First-principles data

Formula & System & Theory & Result \\
\hline
one HCl molecule on free-standing monolayer h-BN with a ten-atom hole (two fused rings) whose 8 rim atoms each carry one H & the relaxed defect's two sides differ, and one is called the upper, in its physisorption well on the way out below & r2SCAN+rVV10 & height of its centre of mass above the sheet's mid-plane -1.85 Å; COM-to-defect-center distance projected onto the sheet plane 0.19 Å; angle between the line from the molecule's Cl to its H and the normal that points away from the sheet 141 degrees; QTAIM charge of the molecule -0.02 e; shortest distance from the molecule's H to the sheet's H 1.83 Å; shortest H(molecule)–B(sheet) distance 2.55 Å \\
one H2 molecule on free-standing monolayer 1H-MoS2 with O in place of one S of the upper face & in its physisorption well on the upper side & r2SCAN+rVV10 & height of its centre of mass above the sheet's mid-plane 3.89 Å; COM-to-defect-center distance projected onto the sheet plane 0.06 Å; acute angle between the molecule's axis and the sheet's normal 5 degrees; QTAIM charge of the molecule 0.00 e; shortest H(molecule)–O(sheet) distance 2.43 Å; H-H bond length in the molecule 0.745 Å \\